Simulation summary

According to DFT-LDA, a (001) film of WV (about 9 Å thick ({110} on the underlying cubic axes), with Hf for the outermost V) has a density of states within about 0.2 eV of the Fermi level of 1.007 states/eV per atom. According to r2SCAN meta-GGA, the (001) facet of Ru6TaHf5 (Immm, no. 71) (20.3 Å film) has a density of states within about 0.2 eV of the Fermi level of 0.437 states/eV per atom.